Task: estimate the r2SCAN meta-GGA result for a substitutional Pt impurity at the Al site (PtAl) in YAl3N4 (space group Cm, No. 8) (an ordered alloy, on the 2a site with 4 N neighbours at a mean 1.95 Å).
Answer: Pt–N nearest-neighbour bond length for charge +3 1.84 Å, Pt dopant offset from the lattice site at q = +3 0.59 Å, Pt–N nearest-neighbour bond length for charge +2 1.93 Å, Pt dopant offset from the lattice site at q = +2 0.76 Å, Pt–N nearest-neighbour bond length for charge 0 2.00 Å and Pt dopant offset from the lattice site at q = 0 0.31 Å